[transition-state theory on r2SCAN+rVV10] pristine TiN(100), reaction C5H9O2* → C4H9* + CO2 at a full inhibitor layer of pivalic acid (bound by tBuCOOH → C5H9O2* + ½ H2; 3.9 per nm²), surface cell area 1.78 nm² (remark: this method missed its lab check on layers' densities and losses; faster ways of decomposing weren't searched; from a constrained structure, not a true saddle; its electronic state is in doubt; the loss may only thin the layer; the path was followed in a higher electronic state; the saddle may be that of another motion; with estimated vibrations): log10 of the net rate per site in s⁻¹, ignoring competing reactions (150 °C) = -26.0, log10 of the net rate per site in s⁻¹, ignoring competing reactions (250 °C) = -18.5, log10 of the net rate per site in s⁻¹, ignoring competing reactions (350 °C) = -13.4, log10 of the net rate per site in s⁻¹, ignoring competing reactions (450 °C) = -9.7
[ωB97M-V//r2SCAN+rVV10] amorphous SiO2 surface with an OH density of 4.1 nm⁻², dicarbonyl(cyclopentadienyl)(ethyl)ruthenium adsorbed on a full inhibitor layer of acetic acid (bound by AcOH + OH* → C2H3O2* + H2O; 3.4 per nm²), surface cell area 1.45 nm² (remark: not checked against measurements; one patch of a glass that a learned potential made; the slab has a lower form): molecular adsorption energy (negative if bound) = -0.79 eV
[optB88-vdW//r2SCAN+rVV10] native oxide of tungsten, modeled as amorphous WO3 with 4.1 OH per nm², HfCl4 adsorbed on a full inhibitor layer of butylphosphonic acid (bound by BuPO3H2 + OH* → PC4H10O3* + H2O; 1.4 per nm²), less one molecule per cell,, surface cell area 1.46 nm² (remark: not checked against measurements; one patch of a glass that a learned potential made): molecular adsorption energy (negative if bound) = -1.14 eV
[transition-state theory on rev-vdW-DF2//r2SCAN+rVV10] pristine W(110), reaction HfI4 → HfI4* (between the inhibitors) at a full inhibitor layer of bis(dimethylamino)dimethylsilane (bound by SiMe2(NMe2)2 → SiC4H12N* + C2H6N*; 1.3 per nm²), lateral cell area 1.48 nm², under 10 Pa of gas (remark: not checked against measurements; from a constrained structure, not a true saddle; the inhibitors move aside, over an unknown barrier; the top may be a constrained point on the way into the layer; with estimated vibrations): log10 of the net rate per site in s⁻¹, ignoring competing reactions (250 °C) = -9.7, log10 of the net rate per site in s⁻¹, ignoring competing reactions (350 °C) = -8.4
[transition-state theory on optB88-vdW//r2SCAN+rVV10] pristine Cu(111), reaction [C3H7O]* + Ru(EtCp)2 → EtCp* + [C3H7O]Ru(EtCp) (Ru(EtCp)2 = bis(ethylcyclopentadienyl)ruthenium) at a full inhibitor layer of isopropanol (bound by iPrOH → C3H7O* + ½ H2; 3.4 per nm²), less one molecule per cell,, lateral cell area 1.48 nm², under 10 Pa of gas (remark: not checked against measurements; a lower path may exist; an inhibitor lifts off the surface, over an unknown barrier; from a constrained structure, not a true saddle; the true top may be higher; with estimated vibrations): log10 of the rate constant of the reaction from the adsorbed state in s⁻¹ (250 °C) = -15.2
[HSE06-D3(BJ)//r2SCAN+rVV10] amorphous InGaZnO4 surface with an OH density of 6.9 nm⁻², reaction [C6H6N]* + Ru(tmm)(CO)3 → [C6H6N]Ru(tmm)(CO)2* + CO (Ru(tmm)(CO)3 = tricarbonyl(trimethylenemethane)ruthenium) at a full inhibitor layer of aniline (bound by aniline + OH* → C6H6N* + H2O; 4.3 per nm²), less one molecule per cell,, surface cell area 1.16 nm² (remark: not checked against measurements; a spectator ligand has slipped on or left its metal; one patch of a glass that a learned potential made; the slab has a lower form): reaction energy (from the separated reactants to the adsorbed products) = 2.56 eV, reaction energy (from the separated reactants to the separated products) = 2.71 eV
[HSE06-D3(BJ)//r2SCAN+rVV10] amorphous HfO2 with 6.7 OH per nm², reaction C6H6O3P* + H* → C6H6 + HO3P* at a full inhibitor layer of phenylphosphonic acid (bound by PhPO3H2 + OH* → PC6H5O3* + H* + H2O; 3.3 per nm²), 1.19 nm² cell (remark: r2SCAN+rVV10 missed its lab check on layers' densities and losses; one patch of a glass that a learned potential made): activation barrier = 2.77 eV
[r2SCAN+rVV10] pristine Ru(0001), reaction Ru(acac)3 → Ru(acac)2* + acac* (Ru(acac)3 = tris(acetylacetonato)ruthenium) at a full inhibitor layer of aniline (bound by aniline → C6H6N* + ½ H2; 1.9 per nm²), less one molecule per cell,, surface cell area 1.57 nm² (remark: not checked against measurements): transition-state energy (relative to the separated reactants) = -2.18 eV, activation barrier (from the adsorbed state) = 0.98 eV, shift of the transition-state energy by the inhibitor (inhibited less uninhibited surface, each at its best site) = 1.81 eV, reaction energy (from the separated reactants to the adsorbed products) = -2.45 eV
[rev-vdW-DF2//r2SCAN+rVV10] (110) face of molybdenum with a half monolayer of atomic oxygen adsorbed in threefold hollow positions (2×1 periodicity), bis(ethylcyclopentadienyl)ruthenium adsorbed on a full inhibitor layer of butanethiol (bound by BuSH → C4H9S* + ½ H2; 5.0 per nm²), less one molecule per cell,, surface cell area 1.82 nm² (remark: not checked against measurements; a better pose may have been missed; the reference layer relaxed to a lower form): molecular adsorption energy (negative if bound) = -0.57 eV
[transition-state theory on r2SCAN+rVV10] disordered RuO2 layer on Ru(0001), with 3.8 OH per nm² (a model of ruthenium's native oxide), reaction C5H7O2* + H2 → Hacac + H* at a full inhibitor layer of acetylacetone (enol) (bound by Hacac + OH* → C5H7O2* + H2O; 2.5 per nm²), 1.57 nm² cell, gas at 10 Pa (remark: this method missed its lab check on layers' densities and losses; may be too slow, as its settled product isn't used; one patch of a glass that a learned potential made; the loss may only thin the layer): log10 of the net rate per site in s⁻¹, ignoring competing reactions (150 °C) = -15.9, log10 of the net rate per site in s⁻¹, ignoring competing reactions (250 °C) = -11.2, log10 of the net rate per site in s⁻¹, ignoring competing reactions (350 °C) = -8.0, log10 of the net rate per site in s⁻¹, ignoring competing reactions (450 °C) = -5.8
[r2SCAN+rVV10] hydroxylated monoclinic ZrO2(-111), with 4.5 bridging OH per nm², reaction MoCl5 → MoCl4* + Cl* at a full inhibitor layer of butanal (bound by butanal + H* → C4H9O*; 3.0 per nm²), less one molecule per cell,, 1.33 nm² cell (remark: an unconfirmed saddle): Bader charge of the reacting Zr atom at the transition state = 2.66 e, Bader charge of the reacting O atom at the transition state = -0.88 e, Bader charge of the reacting Mo atom at the transition state = 2.21 e, Bader charge of the reacting Cl atom at the transition state = -0.73 e
[transition-state theory on r2SCAN+rVV10] Si(100)-(2×1), with one H on each dimer atom, carrying the product of Mo(MeCp)(CO)2(NO) → Mo(MeCp)(CO)(NO)* + CO, reaction MoH(MeCp)(CO)(NO)* + H2 → MoH2(CO)(NO)* + MeCpH, lateral cell area 1.18 nm², under 10 Pa of gas (remark: not checked against measurements; a lower path may exist; other bonds change too; the product can fall back, so it assumes a further step that takes 1 s): log10 of the net rate per site in s⁻¹, ignoring competing reactions (150 °C) = -27.7, log10 of the net rate per site in s⁻¹, ignoring competing reactions (250 °C) = -23.0, log10 of the net rate per site in s⁻¹, ignoring competing reactions (350 °C) = -18.2, log10 of the net rate per site in s⁻¹, ignoring competing reactions (450 °C) = -14.7